Simulation summary

| Formula | Space group | System | measured | Method | Result |
|---|---|---|---|---|---|
| FeHf₂Nb | Amm2 | - | - | r2SCAN | mean atomic volume 18.5 Å³/atom |
| Ni₅P₄ | R3m | - | - | r2SCAN | density 6.45 g cm⁻³; cohesive energy Ec 4.49 eV atom⁻¹; D(EF) 0.322 per eV per atom |
| CGa | C2 | - | - | r2SCAN+rVV10 | density 4.91 g cm⁻³; energy relative to competing phases 29 meV atom⁻¹; cohesive energy Ec 5.34 eV atom⁻¹; D(EF) 0.11 per eV per atom |
| MgMnFeS3 | P1 | - | - | r2SCAN+rVV10 | mean atomic volume 16.6 Å³/atom |
| CdO | Pm-3m | - | - | r2SCAN | net spin moment 0.00 μB/atom |
| O₅Rh₂Zn | Imm2 | - | - | r2SCAN | mean atomic volume 10.6 Å³/atom |
| AsSbSe₄ | P2₁ | - | - | r2SCAN+rVV10 | net spin moment 0.00 μB/atom |
| Hf2Ti6MnB18 | R-3m | - | - | r2SCAN | formation enthalpy -0.98 eV atom⁻¹ |
| Ni₂Pd₃ | I4/mmm | (710) face | - | r2SCAN | E_surf 1.60 J/m² |
| Ca₂Si | P6̄2m | - | Ca2Si (PbCl2 type, Pnma): density = 2.17 g/cm³ | r2SCAN | density 2.16 g cm⁻³; energy relative to competing phases 40 meV atom⁻¹; cohesive energy Ec 3.45 eV atom⁻¹ |
| Ag₂BiIO₆ | C2/m | - | - | r2SCAN+rVV10 | formation enthalpy -0.57 eV atom⁻¹ |
| As₂Li₂Mg | C2/m | - | - | r2SCAN+rVV10 | mean atomic volume 17.3 Å³/atom |
| YMoSbO7 | P212121 | - | - | r2SCAN+rVV10 | density 5.32 g cm⁻³; energy relative to competing phases 109 meV atom⁻¹; cohesive energy Ec 5.66 eV atom⁻¹ |
| BaIrKNiO₆ | C2/m | - | - | r2SCAN | modulus of elasticity in shear 41 GPa; Young's modulus E 109 GPa |
| SrCaSi2F12 | P2 | - | - | r2SCAN | net spin moment 0.00 μB/atom |
| RhW₂Zn | P4/mmm | - | - | r2SCAN | density 15.07 g cm⁻³; energy relative to competing phases 56 meV atom⁻¹; cohesive energy Ec 5.90 eV atom⁻¹; D(EF) 0.41 per eV per atom |